PBEsol on r2SCAN+rVV10 geometries predicts that a free-standing (101) film of 6 cation layers cut from rutile (P42/mnm) TiO2 (2×1 cell, with 2 × (O replaced by NH) on each face per 50 Å² cell) (remark: not checked against measurements; these methods wrongly put other TiO2 phases below rutile) has an energy relative to the bulk rutile (P42/mnm) phase and free NH3 and H2O at 0 K of 353.9 meV per cation.